First-principles data

AgCuZrS₃ (Pnma, No. 62)
functional: r²SCAN
electron mass parallel to the b-axis: 0.33 m_e
electron effective mass along the c axis: 1.2 m_e
me* along a: 15 m_e

Nd2O2Te (I4/mmm)
functional: r²SCAN
me* (∥ ab): 2.5 m_e
electron effective mass along the c axis: 10 m_e

CsK₃Se₂ (Pmc2₁, No. 26)
functional: r2SCAN+rVV10
electron effective mass along the c axis: 0.30 m_e
electron mass parallel to the b-axis: 0.31 m_e
me* along a: 0.31 m_e

Sr₆Nb₂O₁₁ (P1, No. 1)
functional: r²SCAN
electron mass 32° off the c-axis: 1.7 m_e
effective electron mass along a direction 28° from [010]: 2.1 m_e
conduction-band effective mass 25° off the bc-plane normal: 2.5 m_e

BaNd₂PtO₅ (P4/mbm, No. 127)
functional: r²SCAN
me* (∥ ab): 0.67 m_e
electron effective mass along the c axis: 0.91 m_e

h-lithium borohydride
functional: r²SCAN
me* (∥ ab): 0.88 m_e
electron effective mass along the c axis: 2.2 m_e

C₆H₁₂N₂O₆P₂Zn₂ (P2₁/c, No. 14)
functional: r2SCAN+rVV10
effective mass of electrons in the [101̄] direction: 1.1 m_e
electron mass parallel to the b-axis: 3.0 m_e
conduction-band effective mass 24° off the bc-plane normal: 5.0 m_e

DyFe₂PaO₈ (I4̄m2, No. 119)
functional: r2SCAN+U
me* (∥ ab): 2.0 m_e
electron effective mass along the c axis: 19 m_e